Calculated properties

Within DFT-PBEsol, V_Ge⁰ in a sheet of NbGeTe₄ (supercell of 36 atoms) is found to have a height between the outermost atoms of 7.404 Å, a mean outward shift of the defect site's first shell of neighbours of -0.025 Å and a largest shift of a host atom of 0.256 Å.

Within DFT-PBEsol, a neutral Y vacancy in a sheet of YI3 (32-atom cell) is found to have a height between the outermost atoms of 5.067 Å, a mean outward shift of the defect site's first shell of neighbours of -0.044 Å and a largest shift of a host atom of 1.264 Å.